Calculated properties

At the DFT (r2SCAN) level, B-doped wurtzite AlN with B on 8.33% of cation sites, confined to alternate (0001) planes (fully relaxed Al44B4N48 supercell) shows a longitudinal acoustic velocity along c (open circuit) of 11.32 km s⁻¹.